zirconium zinc silicide ZrZnSi (P-6m2, no. 187) / HSE06 hybrid DFT / formation energy per atom -0.57 eV atom⁻¹
BaSrCaF6 (Imm2) / DFT-LDA / average volume per atom 15.4 Å³ per atom